First-principles data

[G₀W₀@r²SCAN + r²SCAN relaxation energies] HfO₄Zr [Cmmm], As_Hf (remark: the host's gap may be too narrow; not converged with the cell's size; not checked against measurements): (+1/−1) thermodynamic transition level above the valence band edge = 2.84 eV
[LAK on r²SCAN geometries] amorphous In-Ga-Zn-O (In:Ga:Zn = 1:3:6), O atom (bonded to 4 Zn; 3.74 Å from the defect) at an O vacancy holding two H (charge +2; as one H on metal and a hydroxyl; the missing O was bonded to 1 Ga and 3 Zn; nearest metals Ga at 1.7 Å, Zn at 2.0 Å, Zn at 2.1 Å, Zn at 2.4 Å and Ga at 3.3 Å) (remark: such values missed their lab check; a learned potential made the glass; includes a lasting rearrangement of the glass; the sign means little, as η is near 1): ¹⁷O NMR quadrupolar coupling parameter C_Q = -2.35 MHz
[RPBE//rev-vdW-DF2] the reaction 3 Ir(EtCp)(cod)(g) + 10 SiH3Cl(g) → Ir3Si5(s) + 3 cyclo[C(CHCH3)CHCHCHCH](g) + 3 CHCCCH(g) + 5 SiCl2(g) + 6 C2H2(g) + 51/2 H2(g), cod: 1,5-cyclooctadiene (remark: this method missed its lab check, putting depositions too far uphill): ΔE_elec of reaction = 29.89 eV, Gibbs free energy of reaction at 200 °C and 1 bar partial pressure of each gas = 5.61 eV, Gibbs free energy of reaction at 300 °C and 1 bar partial pressure of each gas = 1.37 eV, Gibbs free energy of reaction at 400 °C and 1 bar partial pressure of each gas = -2.92 eV
[r²SCAN+rVV10//rev-vdW-DF2] Al(CH₃CH(CH₂)CH₃)2I adsorbed on the Al-terminated γ-TiAl(110) surface (remark: the same calculation in rev-vdW-DF2 missed its lab check on binding energies; some starts fell apart, so it may be short-lived; the slab's lower magnetic state isn't used): harmonic ΔG_ads at 200 °C, 10 Pa = -0.18 eV, harmonic ΔG_ads at 300 °C, 10 Pa = 0.12 eV, harmonic ΔG_ads at 400 °C, 10 Pa = 0.42 eV